gas-phase dissociation ZrF4(NMe3) → ZrF4 + NMe3
functional: PBE0-D3(BJ)//ωB97X-D3(BJ)
remark: not checked against measurements
bond dissociation energy (BDE) at 0 K: 1.08 eV

the gas-phase dissociation SnCl(OEt) → SnCl + OEt
functional: CCSD(T)//ωB97X-D3(BJ)
remark: not checked against measurements; a structure keeps a stray imaginary mode
bond dissociation energy (BDE) at 0 K: 3.55 eV

gas-phase dissociation C2HF3 → CHF=CF + F, parent molecule: trifluoroethylene
functional: r²SCAN-D4//ωB97X-D3(BJ)
remark: not checked against measurements
bond dissociation energy (BDE) at 0 K: 5.35 eV

AlCl2(OH2) + Cl channel of gas-phase AlCl3(OH2) dissociation
functional: B2GP-PLYP-D3(BJ)//ωB97X-D3(BJ)
remark: not checked against measurements
bond dissociation energy (BDE) at 0 K: 5.20 eV

TeOCl + O channel of gas-phase TeO2Cl dissociation
functional: PBE0-D3(BJ)//ωB97X-D3(BJ)
remark: not checked against measurements
bond dissociation energy (BDE) at 0 K: 2.31 eV

gas-phase dissociation dmbd → CH3C(CH2)CCH2 + CH3, parent molecule: 2,3-dimethyl-1,3-butadiene
functional: B2GP-PLYP-D3(BJ)//ωB97X-D3(BJ)
remark: not checked against measurements
bond dissociation energy (BDE) at 0 K: 3.81 eV

gas-phase dissociation tBuCHO → tBu + HCO, parent molecule: 2,2-dimethylpropanal
functional: PBE0-D3(BJ)//ωB97X-D3(BJ)
remark: not checked against measurements
bond dissociation energy (BDE) at 0 K: 3.26 eV

Fe(CO)2 + F channel of gas-phase FeF(CO)2 dissociation
functional: r²SCAN-D4//ωB97X-D3(BJ)
remark: not checked against measurements; the double hybrid and the other functionals disagree; a ground state's spin is unsure
bond dissociation energy (BDE) at 0 K: 5.26 eV

WCl4 + NH2 dissociation channel of the isolated WCl4(NH2) molecule
functional: B2GP-PLYP-D3(BJ)//ωB97X-D3(BJ)
remark: not checked against measurements
bond dissociation energy (BDE) at 0 K: 3.23 eV

gas-phase dissociation AlCl(NMe2)2 → Al(NMe2)2 + Cl
functional: B2GP-PLYP-D3(BJ)//ωB97X-D3(BJ)
remark: not checked against measurements
bond dissociation energy (BDE) at 0 K: 5.21 eV

gas-phase dissociation SnMe2(NMe2) → SnMe(NMe2) + CH3
functional: r²SCAN-D4//ωB97X-D3(BJ)
remark: not checked against measurements
bond dissociation energy (BDE) at 0 K: 1.17 eV

WCl5 + NH2 dissociation channel of the isolated WCl5(NH2) molecule
functional: r²SCAN-D4//ωB97X-D3(BJ)
remark: not checked against measurements
bond dissociation energy (BDE) at 0 K: 2.39 eV

the gas-phase dissociation ZnMe(dmp) → Zn(dmp) + CH3, dmp: 3-dimethylaminopropyl
functional: ωB97M-V//ωB97X-D3(BJ)
remark: not checked against measurements
bond dissociation energy (BDE) at 0 K: 3.22 eV

gas-phase dissociation AlH2(NHtBu) → AlH(NHtBu) + H
functional: r²SCAN-D4//ωB97X-D3(BJ)
remark: not checked against measurements
bond dissociation energy (BDE) at 0 K: 3.44 eV

gas-phase dissociation Ga(NEt2)2 → Ga(NEt2) + NEt2
functional: ωB97M-V//ωB97X-D3(BJ)
remark: not checked against measurements
bond dissociation energy (BDE) at 0 K: 0.95 eV

gas-phase fragmentation of Se(SH) into atomic selenium and SH
functional: ωB97M-V//ωB97X-D3(BJ)
remark: not checked against measurements
bond dissociation energy (BDE) at 0 K: 2.68 eV